First-principles data

Compound, Space group, System, Functional, Remark, ²⁷Al Fermi contact coupling A_iso [MHz], ²⁷Al anisotropic hyperfine constant b (A∥ = a + 2b) [MHz]
α-Al2O3, R-3c, "N on O's site next to N on O's site, charge -1, spin 1/2, about C1 symmetry, nucleus: Al with 5 O at 1.86 to 2.01 Å and 1 N at 1.87 Å, 1.87 Å from the atom with the most spin", r2SCAN on HSE06 geometries, the isotropic part lacks core polarization, -18.8, 1.04